α-alumina, substitutional K impurity at the Al site (K_Al), q = -2, K displaced from the lattice site after relaxation by r2SCAN meta-GGA => distance of the potassium atom from its nominal lattice position 0.51 Å